Simulation summary

* monoclinic Al2Zn3Mg2 (C2/m), (100)-oriented surface, 9.1 Å thin film: SevenNet-l3i5 (machine-learned potential) surface energy 0.53 J/m2
* MnFe4B2P (Fmmm), Re substituting for Mn, 1 in 4: hybrid DFT (HSE06) (remark: doubtful: it includes the strain energy of another functional's geometry) substitutional energy 0.58 eV
* rhombohedral Ag3K3Sb2 (R-3m), Se-for-Sb substitution (Se_Sb), sublattice concentration 1/8: DFT (r2SCAN) a-axis lattice constant 6.132 Å, lattice parameter c 22.63 Å, average distance from the impurity site to the 3 nearest atoms 2.637 Å, per-atom volume change ΔV/V_0 -1.221 %
* monoclinic AgH3NBr (P2_1/m), (010)-oriented surface, 5.9 Å thin film: hybrid DFT (HSE06) height difference between the highest and lowest nuclei in the film 4.906 Å, separation of the closest pair of atoms 1.012 Å
* Ni3V, (10-10) thin film, ~8 Å thick, outermost Ni replaced by Cu: DFT (r2SCAN) work function φ 4.82 eV
* rhombohedral Ag2LaCa2Ge2 (R-3m): r²SCAN+SOC (remark: doubtful: it includes the strain energy of another functional's geometry) ΔH_f -0.55 eV/atom
* orthorhombic GaCd2LiSe2S2 (Fmm2): MACE-MPA-0 (machine-learned potential) S-wave velocity of the polycrystalline material 1.970 km/s, Debye temperature from elastic constants 223.8 K
* Zn2ZrMg, (110) thin film, ~9 Å thick, outermost Mg replaced by Ag: hybrid DFT (HSE06) work function φ 4.04 eV
* Sc4TiN4 (I4/m): DFT (r2SCAN) volume 12.3 Å³ per atom
* Lu2O2Se (P63/mmc), (11-20) surface, 7.4 Å film: SCAN+rVV10 IP 5.30 eV
* orthorhombic SnZrSSe3 (Pmn2_1), two-dimensional structure, 2L: TASK calculated minimum direct band gap 1.148 eV
* tetragonal Zn3Mg2Se5 (I-4m2), (100)-oriented surface, 6.1 Å thin film: r²SCAN+D3(BJ)-ATM IP 5.86 eV
* cubic PtMn3 (Pm-3m), Ru-for-Mn substitution (Ru_Mn), 16.7% Ru doping: PBEsol+DMFT max. long-lived d moment (PM state) 2.659 μ_B, maximum instantaneous local moment of a d shell 3.105 μ_B
* monoclinic Bi2AuCuTe6 (Cm): DFT (LDA) (remark: doubtful: it includes the strain energy of another functional's geometry) ΔH_f -0.01 eV/atom
* triclinic TiZrHf2Se8 (P1), Sb-for-Se substitution (Sb_Se) (site 4 of 8), sublattice concentration 1/16: DFT (r2SCAN) calculated highest occupied to lowest unoccupied eigenvalue gap 0.000 eV
* A15 PtV3 (Pm-3n): r²SCAN+rVV10 ΔH_f -0.48 eV/atom
* tetragonal In2Mn2NbTa3 (I4/mmm): DFT-PBEsol ΔH_f -0.02 eV/atom
* tetragonal GeS2 (I-42d), Rh-for-Ge substitution (Rh_Ge), sublattice concentration 1/10: DFT (LDA) M_tot per cell 0.999 μ_B, highest spin magnetic moment among all atomic sites 0.384 μ_B
* monoclinic Y2Si2O7 (P2_1/m), Nb-for-Si substitution (Nb_Si) (site 2 of 2), sublattice concentration 1/8: hybrid DFT (HSE06) substitutional energy 2.82 eV
* hexagonal RhAuO2 (P6_3/mmc), (10-10)-oriented surface, 5.3 Å thin film: HISS+SOC conduction band minimum below the vacuum level 4.08 eV
* IrAl3 (Pnma), In substituting for Al (site 1 of 2), 1 in 24: BEEF-vdW (remark: doubtful: it includes the strain energy of another functional's geometry) substitutional energy 0.93 eV
* CaRuBN (P4/nmm), (100) surface, 7.1 Å film: PET-OMAD-S (machine-learned potential) surface energy 1.75 J/m2
* tetragonal PdCo4Sc5 (P4/mmm): MACE-MPA-0 (machine-learned potential) ΔH_f -0.47 eV/atom
* tetragonal TiZrSn2O6 (I4mm): DFT-PBEsol (remark: doubtful: the cell and its end members may not have kept one structure) E_mix (ref. SnTiO3 and SnZrO3, both P4mm) 7.415 meV per atom